transition-state theory with Eckart tunneling on PBE0-D3(BJ)//ωB97X-D3(BJ) run on gas-phase reaction WF6 + cyclo[OSiH2OSiH2OSiH2OSiH2] → W(OSiH2OSiH2OSiH2OSiH2F)F5, second reactant: a molecular model of a siloxane ring of four Si; surface modeled: silica (remark: not checked against measurements; part of the path wasn't followed, so the barrier may be higher) finished: common logarithm of the high-pressure limiting rate coefficient in cm³ molecule⁻¹ s⁻¹ at 100 °C = -27.4, common logarithm of the high-pressure limiting rate coefficient in cm³ molecule⁻¹ s⁻¹ at 200 °C = -24.9, common logarithm of the high-pressure limiting rate coefficient in cm³ molecule⁻¹ s⁻¹ at 300 °C = -23.3, common logarithm of the high-pressure limiting rate coefficient in cm³ molecule⁻¹ s⁻¹ at 400 °C = -22.1
transition-state theory with Eckart tunneling on PBE0-D3(BJ)//ωB97X-D3(BJ) run on gas-phase oxidative addition Pt(CH3)2(cod) + SiH4 → PtH(SiH3)(CH3)2(cod), cod: 1,5-cyclooctadiene (remark: the same calculation in ωB97M-V missed its lab check on rates; may be far slower at low pressure) finished: common logarithm of the high-pressure limiting rate coefficient in cm³ molecule⁻¹ s⁻¹ at 100 °C = -22.0, common logarithm of the high-pressure limiting rate coefficient in cm³ molecule⁻¹ s⁻¹ at 200 °C = -20.3, common logarithm of the high-pressure limiting rate coefficient in cm³ molecule⁻¹ s⁻¹ at 300 °C = -19.1, common logarithm of the high-pressure limiting rate coefficient in cm³ molecule⁻¹ s⁻¹ at 400 °C = -18.3